DFT results

| formula | space group | theory | calculated highest occupied to lowest unoccupied eigenvalue gap [eV] |
|---|---|---|---|
| monoclinic ordered In0.875Al0.125As0.625Sb0.375 | Pm, No. 6 | PBEsol+D3(BJ) | 0.000 |